Simulation summary

SiHI2 adsorbed on Si-terminated NbSi2(10-12) precovered with 13.7 Si per nm², 1.53 nm² cell by rev-vdW-DF2 (remark: this method missed its lab check on clean surfaces; an adsorbed state may be short-lived; the layer has a lower arrangement that the search missed) => ΔE_ads relative to the clean surface (positive = weaker adsorption) 0.14 eV
bare wurtzite ZnO(10-10), C atom (in C2H5; bonded to 2 H and C, and to Zn of the surface) of the adsorbed product of the step ZnEt2 → ZnEt* + Et*, coverage 0.75 per nm² by PBEsol ΔSCF on r2SCAN+rVV10 geometries (remark: not checked against measurements; the product may have lower forms) => ΔBE(C 1s) relative to C bonded to 2 H, C and Zn in gaseous ZnEt2 -1.26 eV
4H-polytype SiC(0001) carrying one OH on every surface Si atom, reaction O-H* + Si2Cl6 → O-Si(SiCl3)Cl2* + HCl (first ligand exchange; SiCl3 = trichlorosilyl), slab area 0.98 nm² per cell by transition-state theory on rev-vdW-DF2//r2SCAN+rVV10 (remark: r2SCAN+rVV10 missed its lab check on barriers; on the hexagonally stacked one of this polytype's two terraces) => base-10 log of the elementary-step rate constant, in s⁻¹, from the adsorbed initial state at 300 °C -2.8, base-10 log of the elementary-step rate constant, in s⁻¹, from the adsorbed initial state at 400 °C -0.7
Si in Fd-3m, Ir on Si's site at the perfect 60° dislocation, Burgers vector 1/2⟨110⟩, line along ⟨110⟩, glide plane (111), core structure: glide set, with a 5/7 ring and its core atoms paired along the line, one defect per 15.4 Å of line by DFT (r2SCAN) (remark: this method missed its lab check) => binding energy to the dislocation (positive = attractive) at a Fermi level 0.21 eV above the VBM 0.71 eV, binding energy to the dislocation (positive = attractive) at a Fermi level 0.34 eV above the VBM 0.88 eV